Calculated properties

## Nb2Ru5Ni (Pmmm)
DFT (r2SCAN) results
average DOS within approximately ±0.2 eV of the Fermi level: 0.887 states/eV per atom

## Bi2TeO6 (Cmce), at 6 GPa
DFT-PBEsol results
strong-absorption onset (α = 10 μm⁻¹): 2.692 eV
reflectivity at 589 nm: 21.81 %
589 nm refractive index: 2.751
extinction coefficient at 589 nm: 0.044
193 nm refractive index: 2.544
extinction coefficient at 193 nm: 1.459

## HfTaAg (P4/nmm)
DFT-PBEsol results
bulk modulus B: 151 GPa

## IrSbTe (Pmn21)
DFT (r2SCAN) results
median optical transition energy: 3.357 eV

## L12 Ni3In, +3.6% shear strain between [110] and [001]
DFT (r2SCAN) results
average nearest-neighbor distance: 2.582 Å
shortest Ni nearest-neighbour distance: 2.582 Å
distance from nickel to the furthest atom in its first coordination sphere: 2.649 Å

## Mg5SnS4Te2 (P3m1)
DFT-PBEsol results
remark: without LO-TO splitting
ω_max(Γ): 370 cm-1

## Zn5Ir6Al (Immm)
vdW-DF-cx results
calculated bandgap: 0.00 eV

## P4SO6 (P21/c), at 2 GPa
r²SCAN+D3(BJ) results
mean atomic volume: 14.3 Å³ per atom